DFT results

When Co1 Mo1 W2 (space group #40) is calculated with EAM (force field), the mean atomic volume is 15.5 Å3/atom.
When Cd1 Ge2 P4 Pb1 (space group #82) is calculated with hybrid DFT (HSE06) (remark: doubtful: the cell and its end members may not have kept one structure), the mixing energy relative to CdGeP2 and PbGeP2 in the I-42d structure is 73.64 meV atom⁻¹.
When Be4 O1 Se3 (space group #215) is calculated with DFT (r2SCAN) (remark: without LO-TO splitting), the top zone-centre optical mode is 657 1/cm.
We ran DFT (PBEsol) on AgCuTlInS4 (space group I-4) and found that its theoretical band gap is 0.00 eV.
We ran DFT (PBEsol) on Ir2Ni2GeSi (space group P4mm) and found that its formation energy from the elements is -0.35 eV atom⁻¹.
When Cd1 Cu2 S2 Se2 Ti1 (space group #42) is calculated with HISS, the theoretical band gap is 1.94 eV.
When VMnAl (space group I4mm) is calculated with MACE-MPA-0 (machine-learned potential), the C44 is 101.6 GPa, the Poisson's ratio (Hill) is 0.255, the longitudinal wave velocity of the polycrystalline aggregate is 7.141 km/s, the shear sound speed (polycrystalline) is 4.098 km/s and the Debye temperature ΘD from the average sound velocity is 578.2 K.
When Ba2 Zn1 (space group #38) is calculated with LAK, the theoretical band gap is 0.00 eV.